DFT results

compound & space group & system & method & remark & formation enthalpy [eV] \\
\hline
monoclinic Ni$_{3}$IrSi$_{4}$ & Pm & neutral Ir antisite on the Ni site (site 3 of 3), 32-atom cell, from the pure elements & PET-OMat-S (machine-learned potential) & - & -0.6 \\
GeSi5N8 & Pm & neutral Ge-on-Si antisite (site 2 of 5), 28-atom cell, from the pure elements & PBE & - & 2.7 \\
triclinic BiSbTe$_{3}$ & P$\bar{1}$ & neutral Te vacancy (next to 3 Bi and 3 Sb), 30-atom cell, from the pure elements & PBE+D3(BJ) & - & 1.9 \\
orthorhombic ordered Hf$_{0.5}$Ti$_{0.5}$Si$_{2}$ & F222 & neutral interstitial O atom, 36-atom cell, from the pure elements & PBE & doubtful: it includes the strain energy of another functional's geometry & -1.0 \\
hexagonal ordered In$_{0.5}$Al$_{0.5}$O & P6$_{3}$/mmc & neutral In vacancy, 32-atom cell, from the pure elements & MACE-MPA-0 (machine-learned potential) & - & 0.4 \\
YGa2 & P6/mmm & neutral Y vacancy, 24-atom cell, Ga-rich & PET-MAD-S 1.6 (machine-learned potential) & - & 1.2 \\
Hf6Al2CN & C2/m & neutral Hf vacancy (next to 1 C and 1 N), 30-atom cell, from the pure elements & PBE & doubtful: it includes the strain energy of another functional's geometry & 4.0 \\
PtPdS4 & - & neutral Pd vacancy in a sheet, 36-atom cell, from the pure elements & PET-OMAD-S (machine-learned potential) & - & 2.9 \\
monoclinic BiSb$_{3}$Te$_{6}$ & Cm & neutral Te vacancy (site 1 of 6), 30-atom cell, from the pure elements & LDA & doubtful: it includes the strain energy of another functional's geometry & 1.6 \\
orthorhombic tungsten trioxide (WO$_{3}$) & Cmcm & neutral O vacancy (next to 1 W), 32-atom cell, W-rich & r2SCAN & doubtful & 1.5 \\
cubic gallium phosphide & - & neutral interstitial H atom, 32-atom cell, Ga-rich & LDA & doubtful: it includes the strain energy of another functional's geometry & 1.7 \\
TiNbSi4 & F222 & neutral Si vacancy (10-fold site), 36-atom cell, from the pure elements & PBE & doubtful: it includes the strain energy of another functional's geometry & 2.3 \\
monoclinic Cd$_{5}$HgS$_{3}$Te$_{3}$ & Pm & neutral Te vacancy (site 2 of 3), 24-atom cell, from the pure elements & PBE & - & 2.3 \\
orthorhombic tin(II) bromide (SnBr$_{2}$) & Pnma & neutral Sn vacancy, 24-atom cell, Br-rich & r2SCAN & doubtful: it includes the strain energy of another functional's geometry & -0.6 \\
monoclinic W$_{2}$Mo$_{2}$SSe$_{7}$ & Cm & neutral S antisite on the Se site (site 5 of 7), 24-atom cell, from the pure elements & rev-vdW-DF2 & doubtful: it includes the strain energy of another functional's geometry & -0.6 \\
tetragonal WMoCuAl$_{5}$ & P4/mmm & neutral Mo antisite on the Cu site, 32-atom cell, from the pure elements & PBEsol & doubtful: it includes the strain energy of another functional's geometry & 1.2 \\
tetragonal HfZrSi$_{2}$O$_{8}$ & I$\bar{4}$m2 & neutral Si vacancy (site 1 of 2), 36-atom cell, from the pure elements & MACE-MPA-0 (machine-learned potential) & - & 14.4 \\
orthorhombic ordered Sn$_{0.5}$Si$_{0.5}$O$_{2}$ & Cmmm & neutral O interstitial, 24-atom cell, from the pure elements & PBE+D3 & doubtful: it includes the strain energy of another functional's geometry & 1.8 \\
rhombohedral MgZnSn$_{2}$O$_{6}$ & R3 & neutral O vacancy (site 1 of 2), 40-atom cell, from the pure elements & PBEsol & - & 3.9 \\
beta-germanium nitride & P6$_{3}$/m & neutral Ge interstitial, 42-atom cell, N-rich & PBE & doubtful: it includes the strain energy of another functional's geometry & 4.8 \\
rhombohedral In$_{2}$GaAlS$_{6}$ & R3 & neutral interstitial H atom, 30-atom cell, from the pure elements & PBEsol & - & 0.9 \\
In3GaSe4 & P3m1 & neutral Ga-on-In antisite (site 3 of 3), 32-atom cell, from the pure elements & PBE+D3(BJ) & - & -0.1 \\
rhombohedral ScZnInO$_{4}$ & R3m & neutral O vacancy (next to 1 Sc and 3 Zn), 28-atom cell, from the pure elements & PBEsol & - & 4.6 \\
triclinic aluminum antimonide (AlSb) & P1 & neutral interstitial H atom, 30-atom cell, Sb-rich & PBE & doubtful: it includes the strain energy of another functional's geometry & 0.3 \\